{"compound": "product complex of the vapor-phase ligand redistribution TaHF4 + AlH3 → TaH2F3 + AlH2F", "system": "calculated as a singlet", "method": "ωB97M-V//ωB97X-D3(BJ)", "remark": "not checked against measurements", "enthalpy change from the free reactants at 298 K [kJ/mol]": -140.8}
{"compound": "amorphous gallium zinc oxide with an atomic Ga:Zn ratio of 1:5", "system": "Zn atom (bonded to 4 O; 3.07 Å from the defect) at interstitial H (charge -1; as a hydroxyl; nearest metals Ga at 2.2 Å, Ga at 2.5 Å, Zn at 2.6 Å, Zn at 2.6 Å and Zn at 2.9 Å)", "method": "HSE06 on r²SCAN geometries", "remark": "such values missed their lab check; a learned potential made the glass; it may ionize in a larger cell; metals trap two of the electrons, and in HSE06 such forms are almost never as stable as charge +1", "electric quadrupole interaction constant C_Q(⁶⁷Zn) [MHz]": 33.6}
{"compound": "hydroxylated (0001) surface of α-Al2O3 at a bridging OH coverage of 15.3 nm⁻²", "system": "band of the symmetric Si-O stretch of O bonded to C and Si (mixed with the skeletal bend at Si bonded to C and three O; the higher in wavenumber of 2 such; one mode per cell) at the reacting site after the step O-H* + SiPh(OMe)3 → O-SiPh(OMe)2* + MeOH, lateral cell size 1.4 nm²", "method": "r²SCAN+rVV10", "remark": "not checked against measurements; the product may have lower forms", "IR intensity per cell from the dynamic dipole normal to the surface [km/mol]": 5.6}
{"compound": "the aqueous cleavage of the Si-N bond of Si(NH2)3-N(SiH3)2 (a cluster model of silicon nitride) by HCl", "system": "3 further explicit waters, etchant at 1 mol/L, its parts already together, direct path with no adduct", "method": "r²SCAN-D4/SMD//B3LYP-D4", "remark": "this method missed its lab check; another of the molecules may react from a side branch more easily; ωB97M-V's Si-N barriers are far below those from measured etch rates", "Gibbs energy of activation at 25 °C taken as the largest increase from the reactants or any preceding minimum [kJ/mol]": 89.2, "log10(k_Eyring/s⁻¹) per bond at 25 °C with 1 mol/L pre-associated etchant": -2.8}
{"compound": "4H-SiC slab with SiO2-covered polar surfaces", "system": "C vacancy (charge +2; 3.8 Å into the 4H-SiC from the interface at the Si face (0001) of 4H-SiC; nearest its centre are Si at 2.0 Å, Si at 2.0 Å and Si at 2.0 Å) in a stack", "method": "PBEsol on HSE06 geometries", "remark": "atoms' shifts narrowly missed their lab check; one small model of the interface", "defect-induced Si 2p BE shift without final-state effects (mean of 2 atoms 2.0 Å from the defect center, lower signed value of the 2 site types there) [eV]": 1.36, "initial-state Si 2p core-level shift (CLS) in binding energy due to the defect for a single atom at 2.0 Å from its centre (higher in value of 2 inequivalent sites there) [eV]": 1.41, "initial-state Si 2p binding energy shift due to the defect, for a single atom 2.2 Å from the defect centre [eV]": 1.32, "defect-induced C 1s BE shift without final-state effects (mean of 2 atoms 3.0 Å from the defect center) [eV]": 1.03, "defect-induced C 1s BE shift without final-state effects (mean of 5 atoms 3.1 Å from the defect center, lower signed value of the 2 site types there) [eV]": 1.02, "initial-state ΔBE(C 1s) due to the defect (avg. of 3 atoms, higher ΔBE of 2 site types 3.1 Å from defect center) [eV]": 1.04}
{"compound": "amorphous Ti38B25N37 with one added Sn atom", "system": "relaxed from the largest voids, site-averaged", "method": "DFT-r2SCAN", "remark": "a learned potential made the glass", "Bader charge of Sn at its equilibrium site [e]": 0.22, "volume assigned to tin at rest by Bader partitioning of the charge density [Å³]": 21.3, "magnetic moment of Sn at its equilibrium site [Bohr magnetons]": 0, "shortest Sn–X distance (X = any atom), relaxed geometry [Å]": 2.24}
{"compound": "non-crystalline In–Ga–Zn oxide with [In]:[Ga]:[Zn] = 2:1:3", "system": "O atom (bonded to 4 Zn at 1.96 to 2.02 Å), defect-free, melt-quenched sample 4", "method": "DFT-r2SCAN", "remark": "such values missed their lab check; a learned potential made the glass", "¹⁷O NMR quadrupolar coupling parameter C_Q [MHz]": -2.60, "quadrupolar asymmetry parameter η_Q": 0.42}
{"compound": "4-atom Ni cluster on the bare TiC(100) surface", "system": "unreacted on the surface", "method": "RPBE", "remark": "the same calculation in r2SCAN+rVV10 missed its lab check", "energy of the heaped or upright form relative to the flat-lying form [eV]": 0.88}
{"compound": "wurtzite GaN", "space_group": "P63mc", "system": "S on N's site next to a vacancy of N, charge 0, Cs symmetry", "method": "HSE06 at r²SCAN's lattice", "remark": "the structure may be metastable in r2SCAN", "average distance between the defect S atom and 3 neighboring Ga atoms [Å]": 2.279}
{"compound": "a shorted capacitor of wurtzite Al0.67Sc0.33N (0001) on Al(111) and under Ru(0001)", "system": "8 cation planes thick, ordered alloy with zigzag chains of the rarer cation, fcc Al and hcp Ru strained to fit the film, abrupt single-domain model, polarized away from the top interface", "method": "r²SCAN+rVV10", "remark": "not checked against measurements", "electric field across the film thickness (negative when opposing the polarisation) [MV/cm]": -1.8}
{"compound": "amorphous gallium zinc oxide with an atomic Ga:Zn ratio of 2:1", "system": "O atom (neighbours Ga at 1.85 Å (which has 4 O), Ga at 1.87 Å (5 O), Zn at 1.98 Å (4 O); 3.85 Å from the defect) at interstitial H (charge -1; as H on metal; nearest metals Ga at 1.6 Å, Ga at 2.0 Å, Ga at 2.5 Å, Ga at 3.1 Å and Zn at 3.4 Å)", "method": "LAK on r²SCAN geometries", "remark": "such values missed their lab check; a learned potential made the glass; usually not the lowest form at this charge", "¹⁷O NMR quadrupolar coupling parameter C_Q [MHz]": 2.53, "quadrupolar asymmetry parameter η_Q": 0.81}
{"compound": "hexagonal Ru", "space_group": "P63/mmc", "system": "interstitial O paired with Ni substituting for Ru, separated by 2.83 Å, 3 host atoms adjacent to both, 4 Ru around O, 96-site supercell", "method": "DFT-r2SCAN", "shortest oxygen-ruthenium distance [Å]": 1.87}
{"compound": "reactant complex of the gas-phase ligand exchange MoO2(acac)2 + BCl3 → MoO2(acac)Cl + BCl2OC(CH3)(CHC(CH3)(O))", "system": "singlet; acac: acetylacetonate", "method": "ωB97X-D3(BJ) (ωB97X-V for some structures)", "entropy change from the isolated reactants at 298 K and 1 bar [J/(mol K)]": -187.7}
{"compound": "Ta4N5", "space_group": "I4/m", "system": "interstitial F, most stable site, F next to 6 N and 3 Ta", "method": "DFT-r2SCAN", "net Bader charge of fluorine [e]": -0.74, "F Bader volume [Å³]": 8.9}
{"compound": "a-SiO2 with 4.1 OH/nm²", "system": "etch step (*O)2Si(OH)2 + HF(g) + NH3(g) → (*O)SiF(OH)2 + *OH + NH3(g) (HF breaking the Si-O back bond, with NH3 as the proton's relay), at one SiO₄ unit with initial-state Si–O distances of 1.60, 1.63, 1.64 and 1.64 Å, lateral cell area 1.45 nm²", "method": "rev-vdW-DF2//r²SCAN+rVV10", "remark": "not checked against measurements; one patch of a glass that a learned potential made; one site of one small amorphous model; the surface is metastable, as it has a lower form", "reaction energy from the separated reactants to the separated products [eV]": -0.46, "reaction energy from the separated reactants to the separated products, at the best site found [eV]": -0.81, "reaction energy from the separated reactants to the adsorbed products, before desorption [eV]": -1.16}
{"compound": "O-transfer step from adsorbed CHCCHO to the Rh(100) surface, CHCCHO* → CHCCH* + O*", "method": "harmonic transition-state theory on RPBE//rev-vdW-DF2", "200 °C forward rate constant, log10(k/s⁻¹)": 1.3, "300 °C forward rate constant, log10(k/s⁻¹)": 3.4, "400 °C forward rate constant, log10(k/s⁻¹)": 4.9, "log10 of the reverse rate coefficient in s⁻¹ per surface site at 300 °C, for unit coverages of the reacting species": 4.0, "log10 of the reaction probability per incident gas molecule at 300 °C": 0.0}